Computed values

Formula  Case  Method  Remark  Result
Si(100)-(2×1) with two Cl atoms per dimer, one at each end  surface Cl atom (bonded to Al of the adsorbate; 2.5 Å above the adsorbate-free surface's top heavy atom) beside reacted AlMe2Cl (split into CH3AlCl2 (with Cl from the slab, with no bond to the surface) and CH3 (on Si)), 0.85 nm⁻² coverage  PBEsol ΔSCF on r²SCAN+rVV10 geometries  its lab check passed, but had no case like this; other products may be lower  binding energy E_b of the chlorine 2p3/2 level with respect to the vacuum level of the surface without adsorbates (calibrated to one measured line) 204.56 eV
a-SiO2 (4.1 OH/nm²)  Cl atom (in Cl4HOSi2; bonded to Si; one of 4 alike) of the adsorbed product of the step O-Si(SiCl3)Cl2* + H2O → O-Si(SiCl3)Cl(OH)* + HCl (earlier: Si2Cl6 binds at O-H and loses Cl as HCl; SiCl3 = trichlorosilyl), 0.69 nm⁻² coverage  HSE06 ΔSCF on r²SCAN+rVV10 geometries  its lab check passed, but had no case like this; one small patch, and a learned potential made the glass; the surface is metastable, as it has a lower form; the product may have lower forms  binding energy E_b of the chlorine 2p3/2 level with respect to the vacuum level of the surface without adsorbates (calibrated to one measured line) 205.76 eV
pristine monoclinic HfO2(-111)  Cl atom (in Cl3Si; bonded to Si, and to Hf of the surface; one of 2 alike) of reacted SiCl4 (split into Cl3Si (on Hf and O) and Cl (on Hf)), 0.76 nm⁻² coverage  HSE06 ΔSCF on r²SCAN+rVV10 geometries  its lab check passed, but had no case like this; other products may be lower  binding energy E_b of the chlorine 2p3/2 level with respect to the vacuum level of the surface without adsorbates (calibrated to one measured line) 205.80 eV
clean Ru(0001)  Cl atom (bonded to Si, and to Ru of the surface; one of 2 alike) of intact adsorbed Si2Cl6, 0.99 nm⁻² coverage  PBEsol ΔSCF on r²SCAN+rVV10 geometries  its lab check passed, but had no case like this; at best metastable, as a reacted form is lower  Cl 2p3/2 core-level binding energy (CLBE, Fermi-level reference, aligned to one measured peak) 200.20 eV
clean Mo(110)  Cl atom (bonded to 3 Mo of the surface; one of 3 alike) of reacted PCl3 (split into P (on Mo) and 3 × Cl (on Mo)), 0.89 nm⁻² coverage  RPBE ΔSCF on r²SCAN+rVV10 geometries  its lab check passed, but had no case like this; other products may be lower  Cl 2p3/2 core-level binding energy (CLBE, Fermi-level reference, aligned to one measured peak) 199.35 eV
Al2O3(0001) (α phase, clean surface)  Cl atom (bonded to Al of the surface) of reacted Cl2 (split into Cl (on O) and Cl (on Al)), 0.73 nm⁻² coverage  PBEsol ΔSCF on r²SCAN+rVV10 geometries  its lab check passed, but had no case like this; other products may be lower  binding energy E_b of the chlorine 2p3/2 level with respect to the vacuum level of the surface without adsorbates (calibrated to one measured line) 202.86 eV